Calculated properties

## TmAl2 (space group Fd-3m)
HISS results
electronic density of states near the Fermi level (within about 0.4 eV): 1.391 states/eV per atom
spin polarization ratio near the Fermi energy: -69.72 %
maximum local spin moment: 1.573 μB